crystal  space group  system  method  remark  result
clean GaAs(110)  -  reaction Sb (adatom) + As (top layer) → Sb (top layer) + As (adatom) (incorporation of an adatom), 1.35 nm² cell  HSE06-D3(BJ)//r2SCAN+rVV10  not checked against measurements  ΔE<sub>inc</sub> (negative if favourable) 0.46 eV
uncovered Pd(111) surface  -  reaction N2H4 → NH2* + NH2* (dissociative adsorption), 1.05 nm² cell  r2SCAN+rVV10  r2SCAN+rVV10's magnetism here may be an artefact  Bader net atomic charge on the reacting Pd atom, transition state 0.19 e
Cl substituted for Cu at the metastable coincidence heterointerface between Al-terminated (001)-oriented θ-CuAl<sub>2</sub> and Ta-terminated (0001)-oriented WC-prototype TaN  -  substituting on the most open Cu site, one solute atom per 1.08 nm², matched at 3:15 surface cells, rotated by 15°, TaN strained by 0.1% and -3.7%  r2SCAN  not checked against measurements; an idealized interface, with no sites tried inside the TaN; the clean interface may be only metastable; may depend strongly on the coverage  segregation energy from its most stable form, off the lattice sites beside an empty Cu site, in bulk CuAl2 (negative if bound) -1.31 eV
hexagonal gallium(III) nitride  -  pair made of a calcium atom occupying a gallium lattice site and interstitial fluorine, charge -1, spin 1/2, about C1 symmetry, nucleus: Ga with 4 N at 1.93 to 1.95 Å, 4.5 Å from the atom with the most spin  DD-PBE0 on HSE06 geometries  the isotropic part lacks core polarization  isotropic hf interaction constant a of ⁶⁹Ga 14.7 MHz; ⁶⁹Ga anisotropic hyperfine parameter b (A∥ = a + 2b) 5.92 MHz
bare rutile TiO2(110)  -  ordered monolayer of the thiol C11H24S (R-SH → RS* + H*, R = undecyl, H* on a surface anion), 2.61 molecules per nm², 1 per cell  BEEF-vdW on rev-vdW-DF2 geometries  this kind of calculation missed its lab check; sensitive to the slab's thickness; such changes were mostly too negative  work function change upon coating (vacuum level shift, no band bending) -0.61 eV
the reaction Zn(C2H5)2* + WCl5* → Zn(C2H5)2Cl* + WCl4* on W(110)  -  -  optB88-vdW//rev-vdW-DF2  this method puts whole depositions too far uphill; a bond is so stretched that an adsorbate may be little more than its pieces  energy change of the surface reaction, each species adsorbed on its own 0.72 eV
C dangling bond (backed by three Si, a C adatom over a second-layer C) with B in place of the C near the interface of SiO2 on the polar faces of 4H-SiC  -  0.4 Å into the amorphous SiO2 from interface 1, the Si face, (0001), of 4H-SiC against SiO2  HSE06  one site in one model; this method missed its lab check  trap energy E<sub>T</sub> − E<sub>V</sub> for the +2/0 transition, with E<sub>V</sub> of 4H-SiC 0.16 eV
aqueous-phase scission of the Si-N linkage of the cluster Si(NHSiH<sub>3</sub>)<sub>2</sub>F-NHSiH<sub>3</sub> (model for Si3N4) by AcOH  -  3 further explicit waters, etchant at 1 mol/L, associative path  PBE0-D3(BJ)/SMD//B3LYP-D4  this method missed its lab check; the change with temperature is unreliable; ωB97M-V's Si-N barriers are far below those from measured etch rates  log10 of the Eyring rate constant per bond (s⁻¹) at 80 °C and 1 M etchant 3.2
(-111)-oriented monoclinic ZrO<sub>2</sub> after surface hydroxylation (4.5 × 10¹⁴ OH/cm² in bridging sites)  -  C atom (bonded to 2 H, O and C) of intact adsorbed SiMe3(OEt), coverage 0.75 per nm²  HSE06 ΔSCF on r2SCAN+rVV10 geometries  not checked against measurements; a bond of the surface opens  core-level C 1s binding-energy shift (relative to C bonded to 2 H, O and C in gaseous SiMe3(OEt)) -0.18 eV
bare NiAl(110)  -  ordered monolayer of the carboxylic acid C11H5F17O2 (R-COOH → RCOO* + ½ H2, R = 1H,1H,2H,2H-perfluorodecyl), 3.46 molecules per nm², 2 per cell  rev-vdW-DF2  not checked against measurements  reaction energy per molecule relative to the uncoated surface and gas-phase molecules (negative = favorable) -2.16 eV; areal reaction energy ΔE/A (uncoated surface and gas as reference, ΔE < 0 favorable) -7.5 eV/nm²; work function Φ of the uncoated substrate 4.92 eV
amorphous In-Ga-Zn oxide (In:Ga:Zn = 1:1:4)  -  O atom (bonded to 1 Ga and 3 Zn; 3.91 Å from the defect) at interstitial H (charge +1; as a hydroxyl; nearest metals Zn at 2.3 Å, Ga at 2.4 Å, Zn at 2.5 Å, Ga at 2.6 Å and Zn at 3.1 Å)  r2SCAN  not checked against measurements; a learned potential made the glass; includes a lasting rearrangement of the glass; without the cell's charged background, about 0.2 eV higher per unit of positive charge; with the core hole its sign may differ  O 1s XPS binding energy shift (initial-state approximation) referenced to the mean of all O sites in the defect-free film 0.26 eV; initial-state O 1s core-level shift (CLS) from the same atom's binding energy in the pristine structure 0.02 eV
free-standing α-Al<sub>2</sub>O<sub>3</sub>(0001) slab (corundum, R-3c) with 7 cation layers  -  indexed on a 4.8 × 4.8 × 13.0 Å cell, 2×2 cell, bare, doped with 1 Ga for Al per 78 Å² cell, dopants in the outermost cation layer  LDA on r2SCAN+rVV10 geometries  the same calculation in r2SCAN+rVV10 missed its lab check  segregation energy of Ga from the film's middle, negative if favorable -0.614 eV per Ga
gas-phase reaction SiI<sub>3</sub>OCH<sub>3</sub> + HI → SiI<sub>4</sub> + CH<sub>3</sub>OH  -  -  ωB97X-D3(BJ)  -  new Si–I bond length in the first product 2.40 Å; MBO(Si–I) for the new bond in the first product 1.23; charge on Si in the first product from Hirshfeld population analysis 0.15 e; new H–O bond length in the second product 0.96 Å; MBO(H–O) for the new bond in the second product 0.98
TaC  Fm-3m  free-standing 1.11 nm thick (110) film, 7 atomic layers, 300 K, current along [1-10]  PBEsol on rescaled r2SCAN geometries  not checked against measurements  ballistic conductance per unit width 8.99 G₀/nm; Sharvin conductance per unit cross section G<sub>Sh</sub>/A 0.633 ×10¹⁵ S/m²; Sharvin conductance per unit area relative to the bulk value 0.585; σ/σ<sub>bulk</sub> (same constant τ) 0.293
the aqueous cleavage of the Si-N bond of Si(NH2)2(OH)-N(SiH3)2 (a cluster model of silicon nitride) by H3PO4 with H3O⁺  -  3 further explicit waters, etchant at 1 mol/L, its parts already together, an alternative to the lowest path found, associative path  ωB97M-V/C-PCM//B3LYP-D4  this method missed its lab check; ωB97M-V's Si-N barriers are far below those from measured etch rates  ΔG‡(25 °C, largest rise from reactants or any earlier minimum) 42.8 kJ/mol
hafnium disilicide (HfSi<sub>2</sub>)  Cmcm  freestanding nanowire (growth direction [100], diameter 0.47 nm), 4 atoms per repeat, as HfSi3  PBEsol on rescaled r2SCAN geometries  -  maximum atomic magnetic moment 0.36 μB; algebraically smallest magnetic moment on any atom (largest moment defined as positive) 0.03 μB; sum of local magnetic moments per 4-atom cell 0.45 μB
cobalt (Co)  Fm-3m  kink in a ledge lying along [011] on the (100) surface plane, unreconstructed, from the vicinal (11 -2 1) surface with kinks 7.3 Å apart and terraces 9.0 Å wide, mean over the Co atoms with 8 neighbours within 2.94 Å  PBEsol  -  displacement Δz from the ideal bulk site along the outward normal of the vicinal surface -0.06 Å; mean signed deviation of bond lengths from their bulk values -1.0 %; ε<sub>d</sub> − E<sub>F</sub> (occupied states only) -2.07 eV; on-site magnetic moment m 1.81 μB
α-quartz SiO2(10-10) with 7.6 vicinal silanols per nm²  -  reaction O-H* + InMe3 → O-InMe2* + CH4 (first ligand exchange), 1.31 nm² cell  ωB97M-V//r2SCAN+rVV10 with a CCSD(T) cluster correction  not checked against measurements  E<sub>ads</sub> before reaction (negative = bound) -0.79 eV; E<sub>rxn</sub> (separated products vs. separated reactants) -2.10 eV; ΔE<sub>rxn</sub> from the separated reactants to the adsorbed products, prior to desorption -2.29 eV; energy required to desorb the gaseous product 0.19 eV
hydroxylated wurtzite ZnO(0001), OH_br density = 5.6 nm⁻² (br = bridging)  -  reaction OH* + H2O2 → OOH* + H2O (surface group's replacement), 1.08 nm² cell  r2SCAN+rVV10  the polar slab has an unscreened field; the product isn't quite the equation's  new Zn-O bond length in the product 2.18 Å
zinc blende indium(III) phosphide  -  pair made of a magnesium atom occupying an indium lattice site and phosphorus on the indium site, in its lowest form at each charge  DD-r2SCAN  -  lowest principal elastic dipole moment at charge +1 and E<sub>F</sub> = E<sub>v</sub> (positive sign: defect expands the lattice) -8.4 eV; elastic dipole P<sub>mid</sub> (intermediate eigenvalue, positive for outward expansion of the crystal), charge +1, E<sub>F</sub> = VBM -8.0 eV; P<sub>1</sub> in the +1 charge state for E<sub>F</sub> = E<sub>v</sub> (elastic dipole principal values ordered P<sub>1</sub> ≥ P<sub>2</sub> ≥ P<sub>3</sub>, positive for dilatation of the crystal) -7.2 eV
pristine iridium (111) substrate  -  surface Ir atom (bonded to 9 Ir, and to F of the adsorbate; level with the adsorbate-free surface's top heavy atom; Ir-Ir 2.65 to 2.77 Å, Ir-adsorbate F 2.20 Å; one of 2 alike) beside the adsorbed product of the step WF6 → WF5* + F*, coverage 0.98 per nm²  RPBE ΔSCF on r2SCAN+rVV10 geometries  its lab check passed, but had no case like this; the product may have lower forms  Ir 4f7/2 BE (vs. E<sub>F</sub>, one-point calibration to experiment) 60.54 eV; E<sub>B</sub>(Ir 4f7/2) − E<sub>B</sub>(substrate Ir 4f7/2) -0.27 eV
h-BN  P63/mmc  Al on B's site next to C on B's site, at the measured lattice, charge -1, atom: N with 1 C at 1.31 Å, 1 B at 1.46 Å and 1 Al at 1.87 Å, 1.3 Å from the defect  HSE06 ΔSCF on r2SCAN geometries  such values missed their lab check  N 1s binding energy shift with respect to the pristine bulk -0.70 eV
a-GaZnO (Ga:Zn = 1:1)  -  O atom (bonded to 2 Ga and 1 Zn; 3.72 Å from the defect) at interstitial H (charge +1; as a hydroxyl; nearest metals Ga at 2.4 Å, Zn at 2.6 Å, Ga at 3.2 Å, Zn at 3.4 Å and Zn at 3.6 Å)  r2SCAN  not checked against measurements; a learned potential made the glass; includes a lasting rearrangement of the glass; without the cell's charged background, about 0.2 eV higher per unit of positive charge; with the core hole its sign may differ  O 1s XPS binding energy shift (initial-state approximation) referenced to the mean of all O sites in the defect-free film 0.33 eV; initial-state O 1s core-level shift (CLS) from the same atom's binding energy in the pristine structure 0.11 eV
the aqueous conversion of [Fe(C3H2O4)2(H2O)2]²⁻ (octahedral, quintet, ligand bound by 4 carboxyl O) to [Fe(C3H2O4)2]²⁻ (tetrahedral, quintet, ligand bound by 4 carboxyl O)  -  balanced by liquid water; ligand, in any protonation state: malonate  LC-ωPBE-D3(BJ)/SMD//B3LYP-D4 with no outer waters  not checked against measurements  standard Gibbs free energy change at 25 °C 5.9 kJ/mol